r2SCAN+U gives cubic perovskite potassium vanadium trifluoride (remark: not an altermagnet) a maximum spin polarization of the current over all directions of 0.00 %, a maximum altermagnetic spin splitting of 0.00 eV and an average AM spin splitting of 0.000 eV.
r²SCAN gives SmCu4Hg (F-43m) (remark: not an altermagnet) a maximum spin polarization of the current over all directions of 0.00 %, a maximum altermagnetic spin splitting of 0.00 eV and an average AM spin splitting of 0.000 eV.
r²SCAN predicts that Pd<sub>5</sub>Mn<sub>3</sub> (Cmmm) (remark: not an altermagnet) has a maximum spin polarization of the current over all directions of 0.00 %, a maximum altermagnetic spin splitting of 0.00 eV and an average AM spin splitting of 0.000 eV.
r²SCAN predicts that Ni<sub>3</sub>Gd (R-3m) (remark: not an altermagnet) has a maximum spin polarization of the current over all directions of 0.00 %, a maximum altermagnetic spin splitting of 0.00 eV and an average AM spin splitting of 0.000 eV.
r²SCAN gives Fe2BiO (P21/m) (remark: not an altermagnet) a maximum spin polarization of the current over all directions of 0.00 %, a maximum altermagnetic spin splitting of 0.00 eV and an average AM spin splitting of 0.000 eV.
r²SCAN predicts that ZnCr2O4 (Fd-3m) (remark: not an altermagnet) has a maximum spin polarization of the current over all directions of 0.00 %, a maximum altermagnetic spin splitting of 0.00 eV and an average AM spin splitting of 0.000 eV.
r2SCAN+U predicts that Ni4(PO4)3 (I-42d) (remark: not an altermagnet) has a maximum spin polarization of the current over all directions of 0.00 %, a maximum altermagnetic spin splitting of 0.00 eV and an average AM spin splitting of 0.000 eV.
r²SCAN predicts that Sc3Co8Sn (P3m1) (remark: not an altermagnet) has a maximum spin polarization of the current over all directions of 0.00 %, a maximum altermagnetic spin splitting of 0.00 eV and an average AM spin splitting of 0.000 eV.